{"compound": "Si3H6S", "space_group": "P1", "method": "r2SCAN+rVV10", "net magnetization [Bohr magnetons per atom]": 0.00}
{"compound": "Cu2ZnBr2Cl2", "space_group": "Fmm2", "method": "r2SCAN+D4", "net magnetization [Bohr magnetons per atom]": 0.00}
{"compound": "Fe3AuN", "space_group": "Pm-3m", "method": "DFT (r2SCAN)", "net magnetization [Bohr magnetons per atom]": 1.63}
{"compound": "NaPH2 (sodium dihydrogen phosphide)", "space_group": "P21/m", "method": "r2SCAN+rVV10", "net magnetization [Bohr magnetons per atom]": 0.00}
{"compound": "TaTe3", "space_group": "P21/m", "method": "r2SCAN+rVV10", "net magnetization [Bohr magnetons per atom]": 0.00}
{"compound": "K2HgIn6", "space_group": "P-3m1", "method": "DFT (r2SCAN)", "net magnetization [Bohr magnetons per atom]": 0.00}
{"compound": "SmCrSe3", "space_group": "Pnma", "method": "DFT (r2SCAN)", "remark": "4f moments left out", "net magnetization [Bohr magnetons per atom]": 0.00}
{"compound": "LaIr2Si2", "space_group": "I4/mmm", "method": "r2SCAN+rVV10", "net magnetization [Bohr magnetons per atom]": 0.00}
{"compound": "Li2SnBi", "space_group": "Fm-3m", "method": "r2SCAN+rVV10", "net magnetization [Bohr magnetons per atom]": 0.00}
{"compound": "UCo3B2", "space_group": "P6/mmm", "method": "DFT (r2SCAN)", "net magnetization [Bohr magnetons per atom]": 0.27}
{"compound": "LaZn2In4", "space_group": "Cmmm", "method": "DFT-PBEsol", "net magnetization [Bohr magnetons per atom]": 0.00}
{"compound": "NdBiO4", "space_group": "C2/c", "method": "DFT (r2SCAN)", "remark": "4f moments left out", "net magnetization [Bohr magnetons per atom]": 0.00}